Computed values

MS-PBEl gives the neutral oxygen vacancy (next to 1 Cd, 1 Mg and 2 Sn) in MgCdSn₄O₆ (Cm, #8) (36-atom cell, from the pure elements) (remark: doubtful: it includes the strain energy of another functional's geometry) a ΔEf of 3.72 eV.
BEEF-vdW gives the neutral scandium vacancy in Sc₂Pt₈As (P4/mmm, #123) (33-atom cell, from the pure elements) (remark: doubtful: it includes the strain energy of another functional's geometry) a ΔEf of 5.12 eV.
r2SCAN+SOC predicts that a neutral Te-on-As antisite (site 1 of 2) in Y6As3TeS2 (C2/m) (36-atom cell, from the pure elements) (remark: doubtful: it includes the strain energy of another functional's geometry) has a ΔEf of 1.29 eV.
DFT (r2SCAN) gives a neutral copper-on-platinum antisite defect (site 1 of 4) in Pt₂Cu₃ (Pm, #6) (30-atom cell, Cu-rich) a ΔEf of -0.20 eV.
PET-OMat-S (machine-learned potential) predicts that a neutral hafnium-on-yttrium antisite defect in YHf₂N₃ (Immm, #71) (30-atom cell, from the pure elements) has a ΔEf of 0.08 eV.
hybrid DFT (HSE06) gives the neutral sulfur vacancy (site 2 of 2) in Pb₆S₂SeTe₃ (C2, #5) (36-atom cell, from the pure elements) a ΔEf of 2.28 eV.
rev-vdW-DF2 predicts that the neutral barium vacancy in Ba₃Bi₄O₁₂ (Im-3, #204) (38-atom cell, from the pure elements) (remark: doubtful: it includes the strain energy of another functional's geometry) has a ΔEf of 7.92 eV.
rMS-RPBEl predicts that the neutral sulfur vacancy (site 4 of 4) in Zr₂NbMoS₈ (Imm2, #44) (24-atom cell, from the pure elements) (remark: doubtful: it includes the strain energy of another functional's geometry) has a ΔEf of 2.40 eV.
DFT (LDA) predicts that the neutral calcium vacancy in CaIn₅O₈ (F-43m, #216) (56-atom cell, from the pure elements) (remark: doubtful: it includes the strain energy of another functional's geometry) has a ΔEf of 5.55 eV.
DFT (PBEsol) predicts that the neutral boron vacancy (site 2 of 4) in B₆N₅P (Pmm2, #25) (48-atom cell, from the pure elements) has a ΔEf of 4.94 eV.
PET-MAD-S 1.6 (machine-learned potential) predicts that the neutral calcium vacancy (next to 2 Ca and 6 In) in Ca₄In₃ (R-3, #148) (28-atom cell, In-rich) has a ΔEf of -0.36 eV.
DFT (PBEsol) predicts that a neutral Zn interstitial in Zn6SSe2Te3 (P3m1) (36-atom cell, from the pure elements) has a ΔEf of 1.82 eV.
r2SCAN+SOC gives a neutral calcium-on-indium antisite defect in Ca₅InSi₂ (Fmmm, #69) (32-atom cell, from the pure elements) (remark: doubtful: it includes the strain energy of another functional's geometry) a ΔEf of 2.53 eV.
DFT (LDA) predicts that the neutral aluminum vacancy (site 4 of 4) in In₂Al₄PSb₅ (P1, #1) (24-atom cell, from the pure elements) (remark: doubtful: it includes the strain energy of another functional's geometry) has a ΔEf of 2.96 eV.
DFT (PBEsol) gives neutral nitrogen at an interstitial site in hP16-WB₃ (48-atom cell, B-rich) a ΔEf of 3.94 eV.
PET-MAD-S 1.6 (machine-learned potential) gives the neutral aluminum vacancy in Hf₅Al₂N₃ (R-3m, #166) (40-atom cell, from the pure elements) a ΔEf of 2.97 eV.